Calculated properties

We ran HSE06 on r2SCAN geometries on an In atom (bonded to 5 O; 3.69 Å from the defect) at interstitial H (charge -1; as H on metal; nearest metals Ga at 1.6 Å, Zn at 2.0 Å, Ga at 2.8 Å, In at 3.0 Å and Ga at 3.3 Å) in amorphous-phase InGaZnO4 (remark: such values missed their lab check, which had only other elements; a learned potential made the glass; usually not the lowest form at this charge; includes a lasting rearrangement of the glass) and found that its quadrupole coupling constant C_Q of ¹¹⁵In is -174 MHz.
When an O atom (bonded to 2 Ga and 1 Zn; 2.88 Å from the defect) at an O vacancy holding one H (charge -1; as H on metal; the missing O was bonded to 2 Ga and 2 Zn; nearest metals Ga at 1.5 Å, Ga at 1.6 Å, Zn at 1.9 Å, Zn at 2.4 Å and Zn at 2.9 Å) in amorphous oxide of Ga and Zn in the atomic ratio 1:1 is calculated with r2SCAN (remark: such values missed their lab check; a learned potential made the glass; metals trap two of the electrons, and in HSE06 such forms are almost never as stable as charge +1), the ¹⁷O quadrupolar coupling constant C_Q is 5.56 MHz and the ηQ is 0.58.
When a suspended (100)-oriented film, 0.45 nm in thickness, of cubic Al1 Ir1 (Pm-3m) (3 atomic layers, symmetric Al termination) is calculated with PBEsol on rescaled r2SCAN geometries (remark: this method missed its lab check on elements' work functions), the Φ is 4.39 eV.
We ran DD-PBE0 on HSE06 geometries on O-site F in rutile titania (P4_2/mnm) (charge 0, spin 1/2, about Cs symmetry, nucleus: Ti with 5 O at 1.98 to 2.04 Å and 1 F at 2.08 Å, with the most spin) (remark: hardly checked against measurements for such a metal; much of the isotropic part may be the PAW potential's error; the orbital term is left out, and may be large) and found that its isotropic hyperfine parameter a for ⁴⁷Ti is 27.2 MHz.
When the gas-phase reaction IrO2 → IrO + O is calculated with optB88-vdW//PBE0-D3(BJ) (remark: not checked against measurements; spin-orbit coupling is treated only roughly), the ΔH_rxn at 298 K is 601.7 kJ mol⁻¹.
When the reaction Si-C + H2O → Si-OH + H-C of one molecule with one Si-C bond in hydrogenated amorphous silicon carbonitride (SiCN:H) with 39% H (modelled as Si36N22C28H54) (at one 1.89 Å bond picked for a low product, with the attacked Si bonded to 1 H, 1 N and 2 C, and the leaving C to 1 H and 3 Si at angles of 90°, 110° and 146° to the bond) is calculated with transition-state theory on r2SCAN+rVV10 (remark: not checked against measurements; the glass is a bond-switching model; no tunnelling or back reaction), the log10(A/s⁻¹) at 900 °C (ZPE term included in A) is 10.8.
We ran r2SCAN on Ag interstitial migration in ferroelectric orthorhombic hafnia (path: the lowest for long-range travel along one line, charge 0) (remark: a rival form or path lies close; the supercell may bias an open shell's anisotropy; it may have changed its form; not checked against measurements) and found that its migration barrier Em (ε_biaxial = +2%, (001) plane) is 0.858 eV.
We ran PBE0-D3(BJ) on the gas-phase reaction SiH2I2 + H2O → SiHI2(OH) + H2 and found that its magnitude of the imaginary frequency at the transition state is 1380 cm-1, its breaking O-H bond length in the transition state is 1.139 Å, its breaking Si-H bond length in the transition state is 1.699 Å, its forming H-H bond length in the transition state is 1.135 Å and its Si···O separation in the TS structure for the nascent bond is 1.803 Å.
We ran HSE06 on Al-site Hf in w-aluminum nitride (minimum-energy configuration at every charge state) (remark: not checked against measurements) and found that its (+/0) donor level above the valence band is 4.93 eV, its pressure dependence of the (+1/0) level above EV, d(ET − EV)/dP is 10 meV/GPa and its shift per unit pressure of the (+1/0) trap depth measured from the conduction band edge, EC − ET is 34 meV/GPa.
We ran detailed balance with unit sticking on r2SCAN+rVV10//rev-vdW-DF2 on HN(CH3)2 on the (111) surface of nickel (remark: the same calculation in rev-vdW-DF2 missed its lab check on binding energies) and found that its log10(k_des/s⁻¹) at 200 °C is 3.9, its log10(k_des/s⁻¹) at 300 °C is 6.1 and its log10(k_des/s⁻¹) at 400 °C is 7.6.
We ran RPBE//rev-vdW-DF2 on CH3C(O)2CHC(CH3)O adsorbed on Mo(321) (remark: the same calculation in rev-vdW-DF2 missed its lab check; some starts fell apart, so it may be short-lived) and found that its ΔEf (vs. CH4(g), H2O(g), H2(g)) is 4.01 eV.
We ran LAK + Landauer transport on S replacing Ni at a (111) twin boundary in NiSi (MnP-type) (number of solute atoms per unit GB area = 0.88 nm⁻²) (remark: the same calculation in r2SCAN missed its lab check on pure metals' clean boundaries; may not be converged) and found that its segregation-induced change in GB specific resistance is -0.040 fΩ m², its area-specific resistance is 1.58 fΩ m², its R̄ is 49.0 % and its specific Landauer conductance (per unit area) is 0.3095 ×10¹⁵ S/m².